crystal	space group	method	remark	mixing energy relative to HfZrSi$_{2}$S$_{2}$ and HfZrSi$_{2}$Se$_{2}$ in the P4mm structure [meV atom⁻¹]
ordered Hf$_{0.5}$Zr$_{0.5}$SiSe$_{0.5}$S$_{0.5}$	P4mm	PBE	doubtful	8.474